Computed values

TiNbN2 [P-6m2] was studied in PET-OMAD-S (machine-learned potential), where its average volume per atom equals 10.1 Å^3/atom. NNbTa [Cm] (ε_biax = +1.5% in the (001) plane) was studied in GGA-PBEsol, where its average volume per atom equals 13.4 Å^3/atom. CNbTa [P3̄m1] (ε_biax = -0.75% in the (112̄0) plane) was studied in optB86b-vdW, where its average volume per atom equals 13.8 Å^3/atom. Be₃S₂Se₂Zn [I4/mmm] was studied in PET-OMAD-S (machine-learned potential), where its average volume per atom equals 14.5 Å^3/atom. ordered Hf₀.₅Zr₀.₂₅Ti₀.₂₅O₂ [P4̄2m] ([100] axis strained uniaxially by -0.75%) was studied in GGA-PBEsol, where its average volume per atom equals 10.6 Å^3/atom. Within PET-OMat-S (machine-learned potential), Al₅As₅In₂Sb₂ [R3m] (ε_biax = -2% in the (0001) plane) is found to have an average volume per atom of 26.2 Å^3/atom. Within PET-MAD-S 1.6 (machine-learned potential), As₂In₃Sb [I4̄m2] is found to have an average volume per atom of 30.5 Å^3/atom. Within Tersoff (force field), ordered Si₀.₅Ge₀.₅ [Cm] is found to have an average volume per atom of 21.3 Å^3/atom.